DFT results

1. Sr2MgZnP2F2 in P-4m2, 1 + 1 superlattice: HSE calculated density 3.969 g/cm³, nearest-neighbor distance averaged over all atoms 2.508 Å, length of lattice vector a 4.096 Å, c 9.099 Å, mean Mg–neighbor distance (4 nearest neighbors) 2.531 Å, mean Zn–neighbor distance (4 nearest neighbors) 2.531 Å